Computed values

| Compound | System | Functional | Remark | Result |
|---|---|---|---|---|
| surface-fluorinated (-111)-oriented monoclinic ZrO$_{2}$ (fluorine areal density 18.0 nm⁻²) | surface Zr atom (bonded to 3 F and 4 O; 2.7 Å below the surface's top heavy atom; one of 3 alike) | PBEsol ΔSCF on r²SCAN+rVV10 geometries | its lab check passed, but had no case like this; the surface is metastable, as it has a lower form; less sure for a transition metal in a compound | core-level Zr 3d5/2 binding-energy shift (relative to the substrate's own line) 0.71 eV |
| hydroxylated α-cristobalite SiO$_{2}$(101) (single silanols, 4.9 OH/nm²) | Zr atom (in Cl3H2HfO3Zr; bonded to 2 O and 3 Cl) of the adsorbed product of the step Hf-O-H* + ZrCl4 → Hf-O-ZrCl3* + HCl (earlier: HfCl4 binds at O-H and loses Cl as HCl, then H2O replaces the grafted group's Cl with OH, releasing HCl (three times)), adsorbate coverage of 0.61 per nm² | HSE06 ΔSCF on r²SCAN+rVV10 geometries | not checked against measurements; the product may have lower forms; less sure for a transition metal in a compound | core-level Zr 3d5/2 binding-energy shift (relative to Zr bonded to 4 Cl in gaseous ZrCl4) -1.13 eV |